Simulation summary

r²SCAN predicts that tetragonal MgPd3Zr2 (P4/mmm) has an interband part of Im ε(ω) at a photon energy of 3 eV of 6.8 and an interband part of Im ε(ω) at a photon energy of 5 eV of 11.
r²SCAN predicts that tetragonal Ni2PdPt (P4/mmm) has an interband part of Im ε(ω) at a photon energy of 0.5 eV of 70, an interband part of Im ε(ω) at a photon energy of 0.75 eV of 37, an interband part of Im ε(ω) at a photon energy of 1 eV of 38, an interband part of Im ε(ω) at a photon energy of 1.25 eV of 36, an interband part of Im ε(ω) at a photon energy of 1.5 eV of 33 and an interband part of Im ε(ω) at a photon energy of 2 eV of 20.
r²SCAN predicts that hexagonal Cu3Ni2Zn3 (P-62m) has an interband part of Im ε(ω) at a photon energy of 0.5 eV of 78, an interband part of Im ε(ω) at a photon energy of 0.75 eV of 38, an interband part of Im ε(ω) at a photon energy of 1 eV of 26, an interband part of Im ε(ω) at a photon energy of 1.25 eV of 23, an interband part of Im ε(ω) at a photon energy of 1.5 eV of 16 and an interband part of Im ε(ω) at a photon energy of 2 eV of 13.
r²SCAN gives ZrTiW (Imma) an interband part of Im ε(ω) at a photon energy of 3 eV of 21 and an interband part of Im ε(ω) at a photon energy of 5 eV of 12.
r²SCAN gives tetragonal CuFeZr2 (P4/mmm) an interband part of Im ε(ω) at a photon energy of 3 eV of 14 and an interband part of Im ε(ω) at a photon energy of 5 eV of 9.5.
r²SCAN predicts that monoclinic AsSc4SeTe2 (P2/m) has an interband part of Im ε(ω) at a photon energy of 0.5 eV of 36, an interband part of Im ε(ω) at a photon energy of 0.75 eV of 8.8, an interband part of Im ε(ω) at a photon energy of 1 eV of 5.6, an interband part of Im ε(ω) at a photon energy of 1.25 eV of 11, an interband part of Im ε(ω) at a photon energy of 1.5 eV of 13 and an interband part of Im ε(ω) at a photon energy of 2 eV of 6.5.
r²SCAN predicts that hexagonal Ag2InMg (P6_3/mmc) has an interband part of Im ε(ω) at a photon energy of 0.5 eV of 50, an interband part of Im ε(ω) at a photon energy of 0.75 eV of 17, an interband part of Im ε(ω) at a photon energy of 1 eV of 12, an interband part of Im ε(ω) at a photon energy of 1.25 eV of 11, an interband part of Im ε(ω) at a photon energy of 1.5 eV of 18 and an interband part of Im ε(ω) at a photon energy of 2 eV of 26.
r²SCAN predicts that tetragonal AlGeHf4 (I422) has an interband part of Im ε(ω) at a photon energy of 0.5 eV of 69, an interband part of Im ε(ω) at a photon energy of 0.75 eV of 32, an interband part of Im ε(ω) at a photon energy of 1 eV of 26, an interband part of Im ε(ω) at a photon energy of 1.25 eV of 23, an interband part of Im ε(ω) at a photon energy of 1.5 eV of 18 and an interband part of Im ε(ω) at a photon energy of 2 eV of 15.
r²SCAN predicts that orthorhombic CuPt2Rh (Cmmm) has an interband part of Im ε(ω) at a photon energy of 0.5 eV of 146, an interband part of Im ε(ω) at a photon energy of 0.75 eV of 77, an interband part of Im ε(ω) at a photon energy of 1 eV of 47, an interband part of Im ε(ω) at a photon energy of 1.25 eV of 32, an interband part of Im ε(ω) at a photon energy of 1.5 eV of 27 and an interband part of Im ε(ω) at a photon energy of 2 eV of 19.
r²SCAN predicts that tetragonal GaMnPtRh (I-4m2) has an interband part of Im ε(ω) at a photon energy of 3 eV of 15 and an interband part of Im ε(ω) at a photon energy of 5 eV of 7.8.
r²SCAN gives orthorhombic Cu4Hf2ScSi4 (Immm) an interband part of Im ε(ω) at a photon energy of 0.5 eV of 48, an interband part of Im ε(ω) at a photon energy of 0.75 eV of 23, an interband part of Im ε(ω) at a photon energy of 1 eV of 18, an interband part of Im ε(ω) at a photon energy of 1.25 eV of 17, an interband part of Im ε(ω) at a photon energy of 1.5 eV of 20 and an interband part of Im ε(ω) at a photon energy of 2 eV of 22.
r²SCAN+rVV10 gives FrAmTe2 (R-3m) an interband part of Im ε(ω) at a photon energy of 0.5 eV of 4.2, an interband part of Im ε(ω) at a photon energy of 0.75 eV of 1.9, an interband part of Im ε(ω) at a photon energy of 1 eV of 1.1, an interband part of Im ε(ω) at a photon energy of 1.25 eV of 1.7, an interband part of Im ε(ω) at a photon energy of 1.5 eV of 1.5 and an interband part of Im ε(ω) at a photon energy of 2 eV of 3.3.
r²SCAN predicts that orthorhombic MoVW (Amm2) has an interband part of Im ε(ω) at a photon energy of 3 eV of 21 and an interband part of Im ε(ω) at a photon energy of 5 eV of 20.
r²SCAN predicts that hexagonal AgMg3Pd3Zn2 (P-62m) has an interband part of Im ε(ω) at a photon energy of 0.5 eV of 54, an interband part of Im ε(ω) at a photon energy of 0.75 eV of 65, an interband part of Im ε(ω) at a photon energy of 1 eV of 35, an interband part of Im ε(ω) at a photon energy of 1.25 eV of 18, an interband part of Im ε(ω) at a photon energy of 1.5 eV of 14 and an interband part of Im ε(ω) at a photon energy of 2 eV of 15.
r²SCAN predicts that tetragonal GaMnZr2 (P4/mmm) has an interband part of Im ε(ω) at a photon energy of 3 eV of 15 and an interband part of Im ε(ω) at a photon energy of 5 eV of 8.7.
r²SCAN predicts that Mo3RuBe8 (P3m1) has an interband part of Im ε(ω) at a photon energy of 0.5 eV of 73, an interband part of Im ε(ω) at a photon energy of 0.75 eV of 65, an interband part of Im ε(ω) at a photon energy of 1 eV of 44, an interband part of Im ε(ω) at a photon energy of 1.25 eV of 38, an interband part of Im ε(ω) at a photon energy of 1.5 eV of 32 and an interband part of Im ε(ω) at a photon energy of 2 eV of 26.
r²SCAN gives tetragonal AlPd5Zn2 (I4/mmm) an interband part of Im ε(ω) at a photon energy of 0.5 eV of 42, an interband part of Im ε(ω) at a photon energy of 0.75 eV of 39, an interband part of Im ε(ω) at a photon energy of 1 eV of 30, an interband part of Im ε(ω) at a photon energy of 1.25 eV of 27, an interband part of Im ε(ω) at a photon energy of 1.5 eV of 27 and an interband part of Im ε(ω) at a photon energy of 2 eV of 21.
r²SCAN predicts that YCu8Ga4 (I4/mmm) has an interband part of Im ε(ω) at a photon energy of 0.5 eV of 103, an interband part of Im ε(ω) at a photon energy of 0.75 eV of 56, an interband part of Im ε(ω) at a photon energy of 1 eV of 46, an interband part of Im ε(ω) at a photon energy of 1.25 eV of 40, an interband part of Im ε(ω) at a photon energy of 1.5 eV of 27 and an interband part of Im ε(ω) at a photon energy of 2 eV of 15.
r²SCAN gives orthorhombic CCr2V (Cmcm) an interband part of Im ε(ω) at a photon energy of 0.5 eV of 117, an interband part of Im ε(ω) at a photon energy of 0.75 eV of 65, an interband part of Im ε(ω) at a photon energy of 1 eV of 46, an interband part of Im ε(ω) at a photon energy of 1.25 eV of 40, an interband part of Im ε(ω) at a photon energy of 1.5 eV of 39 and an interband part of Im ε(ω) at a photon energy of 2 eV of 30.
r²SCAN gives orthorhombic IrMgNi (Imma) an interband part of Im ε(ω) at a photon energy of 3 eV of 9.8 and an interband part of Im ε(ω) at a photon energy of 5 eV of 6.2.
r²SCAN gives Hf2Zn2Al (Cmmm) an interband part of Im ε(ω) at a photon energy of 3 eV of 14 and an interband part of Im ε(ω) at a photon energy of 5 eV of 10.
r²SCAN predicts that tetragonal Al5RhSr (P4/mmm) has an interband part of Im ε(ω) at a photon energy of 0.5 eV of 32, an interband part of Im ε(ω) at a photon energy of 0.75 eV of 33, an interband part of Im ε(ω) at a photon energy of 1 eV of 29, an interband part of Im ε(ω) at a photon energy of 1.25 eV of 25, an interband part of Im ε(ω) at a photon energy of 1.5 eV of 23 and an interband part of Im ε(ω) at a photon energy of 2 eV of 24.
r²SCAN gives orthorhombic AlNi2Y2 (Immm) an interband part of Im ε(ω) at a photon energy of 3 eV of 10 and an interband part of Im ε(ω) at a photon energy of 5 eV of 5.2.
r²SCAN predicts that rhombohedral GaZn16Zr2 (R3m) has an interband part of Im ε(ω) at a photon energy of 0.5 eV of 49, an interband part of Im ε(ω) at a photon energy of 0.75 eV of 47, an interband part of Im ε(ω) at a photon energy of 1 eV of 36, an interband part of Im ε(ω) at a photon energy of 1.25 eV of 32, an interband part of Im ε(ω) at a photon energy of 1.5 eV of 29 and an interband part of Im ε(ω) at a photon energy of 2 eV of 28.
r²SCAN gives orthorhombic La4Pd3Ru (Pmm2) an interband part of Im ε(ω) at a photon energy of 3 eV of 13 and an interband part of Im ε(ω) at a photon energy of 5 eV of 7.8.
r²SCAN gives cubic Rh5Sr8 (Pm-3m) an interband part of Im ε(ω) at a photon energy of 3 eV of 7.6 and an interband part of Im ε(ω) at a photon energy of 5 eV of 2.9.
r²SCAN gives tetragonal Hf2InPt9 (P4/mmm) an interband part of Im ε(ω) at a photon energy of 3 eV of 23 and an interband part of Im ε(ω) at a photon energy of 5 eV of 10.
r²SCAN gives orthorhombic AgAu5Zn2 (Pbam) an interband part of Im ε(ω) at a photon energy of 0.5 eV of 97, an interband part of Im ε(ω) at a photon energy of 0.75 eV of 42, an interband part of Im ε(ω) at a photon energy of 1 eV of 17, an interband part of Im ε(ω) at a photon energy of 1.25 eV of 9.3, an interband part of Im ε(ω) at a photon energy of 1.5 eV of 5.9 and an interband part of Im ε(ω) at a photon energy of 2 eV of 4.4.
r²SCAN predicts that orthorhombic AlIn2Y3 (Cmmm) has an interband part of Im ε(ω) at a photon energy of 0.5 eV of 9.2, an interband part of Im ε(ω) at a photon energy of 0.75 eV of 14, an interband part of Im ε(ω) at a photon energy of 1 eV of 29, an interband part of Im ε(ω) at a photon energy of 1.25 eV of 43, an interband part of Im ε(ω) at a photon energy of 1.5 eV of 37 and an interband part of Im ε(ω) at a photon energy of 2 eV of 26.
r²SCAN predicts that orthorhombic B2GdIr2 (Fddd) has an interband part of Im ε(ω) at a photon energy of 0.5 eV of 38, an interband part of Im ε(ω) at a photon energy of 0.75 eV of 24, an interband part of Im ε(ω) at a photon energy of 1 eV of 16, an interband part of Im ε(ω) at a photon energy of 1.25 eV of 12, an interband part of Im ε(ω) at a photon energy of 1.5 eV of 10 and an interband part of Im ε(ω) at a photon energy of 2 eV of 11.
r²SCAN predicts that tetragonal As3Ca2Pd4 (I-4m2) has an interband part of Im ε(ω) at a photon energy of 0.5 eV of 31, an interband part of Im ε(ω) at a photon energy of 0.75 eV of 28, an interband part of Im ε(ω) at a photon energy of 1 eV of 27, an interband part of Im ε(ω) at a photon energy of 1.25 eV of 18, an interband part of Im ε(ω) at a photon energy of 1.5 eV of 16 and an interband part of Im ε(ω) at a photon energy of 2 eV of 13.
r²SCAN gives Hf3RhC (Cmcm) an interband part of Im ε(ω) at a photon energy of 0.5 eV of 57, an interband part of Im ε(ω) at a photon energy of 0.75 eV of 41, an interband part of Im ε(ω) at a photon energy of 1 eV of 37, an interband part of Im ε(ω) at a photon energy of 1.25 eV of 31, an interband part of Im ε(ω) at a photon energy of 1.5 eV of 27 and an interband part of Im ε(ω) at a photon energy of 2 eV of 18.